Computed values

crystal & symmetry & system & theory & remark & result \\
\hline
wurtzite Al0.75Sc0.25N with 2.08% Gd on the cation sublattice & - & zero external stress, single Al35Sc12GdN48 SQS cell, concerted ferroelectric switching via layered hexagonal geometry & DFT-r2SCAN & not checked against measurements & polarization switching barrier 137.4 meV per formula unit; energy of the switched state referenced to the as-built state, dopants staying on the same sites 9.3 meV per formula unit \\
ZnEt2 adsorbed on bare InP(110) & - & coverage 0.68 per nm², intact & r²SCAN+rVV10 & - & Bader charge on the adsorbate (net, positive for electron loss) -0.02 e; change in vacuum level on adsorption -0.33 eV \\
*Rh(C2H5)(CO)2 → *Rh(C2H4)(CO)2 + *H over Rh(111) & - & - & harmonic transition-state theory on RPBE//rev-vdW-DF2 & further bonds break past the saddle & log10(k1/s⁻¹), forward step, T = 200 °C 11.2; log10(k1/s⁻¹), forward step, T = 300 °C 11.7; log10(k1/s⁻¹), forward step, T = 400 °C 12.0; log10 of the reverse rate coefficient in s⁻¹ per surface site at 300 °C, for unit coverages of the reacting species 7.7 \\
C5Y4 & Pbam, orthorhombic & r2SCAN-relaxed structure, c < a < b & PBEsol + Boltzmann transport with a constant mean free path & the same calculation in r2SCAN missed its lab check & ordinary low-field Hall coefficient RH for B ∥ a at 295 K (negative for electrons) -2.31 ×10⁻¹⁰ m³/C; normal Hall coefficient at 295 K (low field along b, negative for n-type conduction) -3.34 ×10⁻¹⁰ m³/C; ordinary weak-field Hall coefficient at 295 K with the field along the c axis (negative for electron-like carriers) 10.2 ×10⁻¹⁰ m³/C; ordinary RH at 295 K (low-field limit, directional average, negative if electron-like) 1.52 ×10⁻¹⁰ m³/C \\
reduced-density amorphous InGaZnO4 (ρ = 5.24 g cm⁻³) & - & In atom (bonded to 5 O; 3.44 Å from the defect) at an O vacancy (charge 0; the missing O was bonded to 3 In and 1 Zn; nearest metals In at 1.5 Å, In at 2.0 Å, Zn at 2.8 Å, In at 2.8 Å and In at 3.3 Å) & LAK on r²SCAN geometries & such values missed their lab check, which had only other elements; a learned potential made the glass; the sign means little, as η is near 1 & C_Q(¹¹⁵In) 81 MHz \\
amorphous Al2O3 with 7.2 OH/nm² & - & reaction Mo(CO)6 → Mo(CO)5* + CO at a full inhibitor layer of iodoethane (bound by EtI + H* → C2H5* + HI; 4.5 per nm²), less one molecule per cell,, cell footprint 1.11 nm², gas pressure set to 10 Pa & transition-state theory on rev-vdW-DF2//r²SCAN+rVV10 & not checked against measurements; an unconfirmed saddle; one patch of a glass that a learned potential made; the slab has a lower form; with estimated vibrations & Ea(from adsorbed state, 250 °C) in the Arrhenius rate law 1.38 eV; log k (base 10, k in s⁻¹) for the surface reaction from the adsorbed state at 250 °C -1.2; log10 of the reverse rate constant in s⁻¹ at 250 °C 10.2; decadic logarithm of the reaction probability per incident molecule at 250 °C -14.3 \\
a-Al2O3 between two TaN(001) contacts (4.8 extra O/nm²) & - & N atom (bonded to 5 Ta at 2.07 to 2.34 Å; 2.3 Å from the defect's centre; 4.0 Å into the electrode from the electrode's outer plane) at interstitial O (3.3 Å into the electrode from the electrode's outer plane) in a stack & r²SCAN ΔSCF & atoms' shifts narrowly missed their lab check; one small model of the interface; the stack has a lower, rebuilt form; includes a wider rearrangement of the stack & XPS binding-energy shift of N 1s from the same atom's defect-free value -1.09 eV \\
baddeleyite (zirconium oxide) & - & Rh substituting for Zr, charge -1, atom: O with 3 Zr at 2.07 to 2.13 Å, 2.9 Å from the defect & DFT-r2SCAN & - & O Bader charge q (ground state) -1.30 e; Δq_Bader(O) relative to the pristine bulk 0.06 e \\